AsH$_{3}$ on an otherwise clean Ni(111) surface, associative (non-dissociative) adsorption at 1.20 nm⁻² by r2SCAN+rVV10 (remark: this method missed its lab check; at best metastable, as a reacted form is lower in r2SCAN+rVV10) -> binding energy to the surface (negative if bound) -1.11 eV
PH$_{3}$/AlN(10-10) with Al–F capping on every top Al and N–H capping on every top N, associative (non-dissociative) adsorption at 1.08 nm⁻² by HSE06-D3//r2SCAN+rVV10 (remark: not checked against measurements) -> binding energy to the surface (negative if bound) -0.46 eV
Cl adatom on CH$_{2}$CHCH$_{2}$-precovered, Si-terminated NiSi$_{2}$(111) (5.2 CH$_{2}$CHCH$_{2}$ per nm²), in-plane cell area 1.15 nm² by RPBE//rev-vdW-DF2 (remark: the same calculation in rev-vdW-DF2 missed its lab check on clean surfaces; the surface itself rearranges; the layer has a lower arrangement that the search missed; the search may have missed a lower arrangement of the layer) -> ΔE$_{ads}$ (negative for stable adsorption) -2.80 eV, ΔE$_{ads}$ relative to the clean surface (positive = weaker adsorption) 0.41 eV
hexafluoroacetylacetone (enol) adsorbed on amorphous Al2O3 with 7.2 F per nm², associative (non-dissociative) adsorption at 0.90 nm⁻² by r2SCAN+rVV10 (remark: not checked against measurements; one small patch, and a learned potential made the glass; the surface is metastable, as it has a lower form) -> binding energy to the surface (negative if bound) -1.51 eV
adsorbed CO on Si(111):F with every surface Si site bearing one F, associative (non-dissociative) adsorption at 0.87 nm⁻² by ωB97M-V//r2SCAN+rVV10 (remark: not checked against measurements; an idealized termination) -> binding energy to the surface (negative if bound) -0.08 eV
Al(iPr-amd)(CH3)2 adsorbed on Al/Cu-terminated θ-CuAl2(101), iPr-amd: N,N'-diisopropylacetamidinate by r2SCAN+rVV10//rev-vdW-DF2 (remark: the same calculation in rev-vdW-DF2 missed its lab check) -> ΔE$_{ads}$ (negative for stable adsorption) -1.15 eV, formation energy relative to Al(s), CH$_{4}$(g), NH$_{3}$(g) and H$_{2}$(g) 6.50 eV
SiH4 adsorbed on Si-terminated TaSi2(10-12) precovered with 7.9 CH3O per nm², 1.53 nm² cell by RPBE//rev-vdW-DF2 (remark: the same calculation in rev-vdW-DF2 missed its lab check on clean surfaces; the surface itself rearranges; the layer rearranges into a lower form than its reference; an adsorbed state may be short-lived; it may split as it lands; the layer has a lower arrangement that the search missed; the search may have missed a lower arrangement of the layer; may include a further rebuilding of the surface) -> ΔE$_{ads}$ (negative for stable adsorption) 0.12 eV
Cl-precovered Ir(111) (6.8 Cl per nm²) with adsorbed Zn(C$_{2}$H$_{5}$)$_{2}$, in-plane cell area 1.03 nm² by r2SCAN+rVV10//rev-vdW-DF2 (remark: the same calculation in rev-vdW-DF2 missed its lab check on clean surfaces; an adsorbed state may be short-lived; it may split as it lands) -> ΔE$_{ads}$ (negative for stable adsorption) -1.51 eV, ΔE$_{ads}$ relative to the clean surface (positive = weaker adsorption) 1.01 eV
atomic I on F-precovered Rh(111) (11.9 F/nm²), in-plane cell area 1.01 nm² by rev-vdW-DF2 (remark: this method missed its lab check on clean surfaces) -> ΔE$_{ads}$ (negative for stable adsorption) -2.41 eV, ΔE$_{ads}$ relative to the clean surface (positive = weaker adsorption) 0.98 eV
SiH$_{3}$Cl adsorbed on a silicon-terminated Mo$_{3}$Si(110) slab precovered with 7.4 bromine atoms per nm², in-plane cell area 1.35 nm² by optB88-vdW//rev-vdW-DF2 (remark: the same calculation in rev-vdW-DF2 missed its lab check on clean surfaces) -> ΔE$_{ads}$ (negative for stable adsorption) -0.34 eV
HCOOH adsorbed on Ru(0001) precovered with 1.3 dmpd per nm², 1.59 nm² cell, dmpd: 2,4-dimethylpentadienyl by optB88-vdW//rev-vdW-DF2 (remark: the same calculation in rev-vdW-DF2 missed its lab check on clean surfaces) -> ΔE$_{ads}$ (negative for stable adsorption) -0.91 eV
CH$_{3}$ adsorbate on a CoSi(100) slab with Co/Si termination and 1.9 preadsorbed C5H5 per nm², in-plane cell area 1.56 nm² by optB88-vdW//rev-vdW-DF2 (remark: the same calculation in rev-vdW-DF2 missed its lab check on clean surfaces) -> ΔE$_{ads}$ (negative for stable adsorption) -2.19 eV
SiHCl3 adsorbed on Ru/Si-terminated CsCl-type RuSi(110) precovered with 2.1 tmm per nm², 0.97 nm² cell, tmm: trimethylenemethane by RPBE//rev-vdW-DF2 (remark: the same calculation in rev-vdW-DF2 missed its lab check on clean surfaces; it may split as it lands) -> ΔE$_{ads}$ (negative for stable adsorption) 0.29 eV
ZnEt2 adsorbed on GaN(10-10), with one OH on each top Ga and one H on each top N, associative (non-dissociative) adsorption at 1.01 nm⁻² by rev-vdW-DF2//r2SCAN+rVV10 (remark: not checked against measurements) -> binding energy to the surface (negative if bound) -0.70 eV
CF$_{2}$ adsorbed on a bare NiO(100) slab, associative (non-dissociative) adsorption at 0.73 nm⁻² by rev-vdW-DF2//r2SCAN+rVV10 (remark: not checked against measurements; no Hubbard U) -> binding energy to the surface (negative if bound) -1.83 eV
HMe-amd adsorbed on Ni/Si-terminated NiSi(010) (axes b < a < c), HMe-amd: N,N'-dimethylacetamidine by optB88-vdW//rev-vdW-DF2 (remark: the same calculation in rev-vdW-DF2 missed its lab check) -> ΔE$_{ads}$ (negative for stable adsorption) -2.34 eV, formation energy relative to CH$_{4}$(g), NH$_{3}$(g) and H$_{2}$(g) 2.15 eV
atomic I adsorbed on Ni-terminated δ-Ni2Si(100) (axes b < a < c) precovered with 13.4 Si per nm², 1.05 nm² cell by RPBE//rev-vdW-DF2 (remark: the same calculation in rev-vdW-DF2 missed its lab check on clean surfaces; the surface itself rearranges) -> ΔE$_{ads}$ (negative for stable adsorption) -2.37 eV, ΔE$_{ads}$ relative to the clean surface (positive = weaker adsorption) 0.17 eV
H2 adsorbed on Al-terminated Al3Ta(110) precovered with 2.9 I per nm², 1.4 nm² cell by optB88-vdW//rev-vdW-DF2 (remark: the same calculation in rev-vdW-DF2 missed its lab check on clean surfaces) -> ΔE$_{ads}$ (negative for stable adsorption) -0.08 eV, ΔE$_{ads}$ relative to the clean surface (positive = weaker adsorption) -0.01 eV
O$_{2}$ adsorbed on amorphous Si$_{3}$N$_{4}$ with 4.3 F and 4.3 NH per nm², associative (non-dissociative) adsorption at 0.86 nm⁻² by ωB97M-V//r2SCAN+rVV10 (remark: not checked against measurements; one small patch, and a learned potential made the glass; the surface is metastable, as it has a lower form; at best metastable, as a reacted form is lower in r2SCAN+rVV10) -> binding energy to the surface (negative if bound) -0.20 eV
MoO2I2 adsorbed on Mo(321) precovered with 7.2 CH3 per nm², 1.11 nm² cell by rev-vdW-DF2 (remark: this method missed its lab check on clean surfaces; the layer rearranges into a higher form than its reference, and a lower one may exist; the search may have missed a lower arrangement of the layer) -> ΔE$_{ads}$ (negative for stable adsorption) -3.79 eV
Al(C$_{2}$H$_{5}$)$_{3}$ on Al-terminated RuAl(100) with 1.9 preadsorbed PF$_{3}$ per nm², in-plane cell area 1.07 nm² by r2SCAN+rVV10//rev-vdW-DF2 (remark: the same calculation in rev-vdW-DF2 missed its lab check on clean surfaces; an adsorbed state may be short-lived) -> ΔE$_{ads}$ (negative for stable adsorption) -2.14 eV, ΔE$_{ads}$ relative to the clean surface (positive = weaker adsorption) -0.25 eV
BCl$_{3}$(ads) on bare monoclinic-phase ZrO$_{2}$(001), associative (non-dissociative) adsorption at 0.93 nm⁻² by RPBE-D3//r2SCAN+rVV10 (remark: not checked against measurements; the surface is metastable, as it has a lower form; at best metastable, as a reacted form is lower in r2SCAN+rVV10; a bond of the surface opens) -> binding energy to the surface (negative if bound) -2.15 eV
Al(CH$_{3}$)$_{3}$ adsorbed on an aluminum-terminated Al$_{3}$Ti(110) slab precovered with 17.9 titanium atoms per nm², in-plane cell area 1.4 nm² by rev-vdW-DF2 (remark: this method missed its lab check on clean surfaces; the surface itself rearranges; the program warned about an electronic state; an adsorbed state may be short-lived; it may split as it lands) -> ΔE$_{ads}$ (negative for stable adsorption) -3.27 eV
PF$_{3}$/RhSi(011) (MnP-type, b < a < c setting, Si-terminated) with 15.2 Si/nm² preadsorbed, in-plane cell area 1.58 nm² by rev-vdW-DF2 (remark: this method missed its lab check on clean surfaces) -> ΔE$_{ads}$ (negative for stable adsorption) -0.33 eV
SiH$_{3}$OCH(CH$_{3}$)$_{2}$ on the Si/Ti-terminated (0001) surface of Ti$_{5}$Si$_{3}$ by RPBE//rev-vdW-DF2 (remark: the same calculation in rev-vdW-DF2 missed its lab check; the program warned about an electronic state) -> ΔE$_{ads}$ (negative for stable adsorption) -1.73 eV, formation energy w.r.t. CH$_{4}$(g) + H$_{2}$O(g) + SiH$_{4}$(g) + H$_{2}$(g) 0.38 eV
SiH3N(CH3)2 adsorbed on Si-terminated tetragonal MoSi2(112) precovered with 8.1 Cl per nm², 1.24 nm² cell by RPBE//rev-vdW-DF2 (remark: the same calculation in rev-vdW-DF2 missed its lab check on clean surfaces; the surface itself rearranges; the layer has a lower arrangement that the search missed; may include a further rebuilding of the surface) -> ΔE$_{ads}$ (negative for stable adsorption) 0.39 eV
CoCp(CO)2 adsorbed on hydroxylated monoclinic HfO2(001), with 7.6 bridging OH per nm², coverage 0.95 per nm², intact by ωB97M-V//r2SCAN+rVV10 (remark: not checked against measurements) -> binding energy to the surface (negative if bound) -0.83 eV
ZrCl4 adsorbed on fluorinated hexagonal La2O3(0001), with 15.0 F per nm², coverage 0.83 per nm², intact by HSE06-D3//r2SCAN+rVV10 (remark: not checked against measurements; one of several forms of this termination; the surface is metastable, as it has a lower form; a bond of the surface opens) -> binding energy to the surface (negative if bound) -1.98 eV
RhCl3 adsorbed on (110)-oriented, Al/Rh-terminated RhAl after prior adsorption of 4.9 C2H5 per nm², A = 1.01 nm² by RPBE//rev-vdW-DF2 (remark: the same calculation in rev-vdW-DF2 missed its lab check on clean surfaces) -> ΔE$_{ads}$ (negative for stable adsorption) -0.99 eV
TaCl$_{5}$ on hydroxylated β-Ga$_{2}$O$_{3}$(010) carrying 5.8 on-top and 5.8 bridging OH groups per square nanometre, associative (non-dissociative) adsorption at 0.73 nm⁻² by r2SCAN+rVV10 (remark: not checked against measurements; a bond of the surface opens) -> binding energy to the surface (negative if bound) -2.25 eV
Mo(CO)6 over fluorinated rutile SnO2(110) bearing F at 4.7 nm⁻² in terminal and 4.7 nm⁻² in bridging sites, undissociated, 0.78 molecules/nm² by HSE06-D3//r2SCAN+rVV10 (remark: not checked against measurements; the program warned about an electronic state; the gap nearly closes, so it's sensitive to the cell and method; depends on the slab's thickness) -> binding energy to the surface (negative if bound) -0.69 eV
InMe3 adsorbed on Pt(111), with a quarter layer of O in fcc hollows (2×2), associative (non-dissociative) adsorption at 0.94 nm⁻² by rev-vdW-DF2 (remark: not checked against measurements; at best metastable, as a reacted form is lower in r2SCAN+rVV10) -> binding energy to the surface (negative if bound) -0.85 eV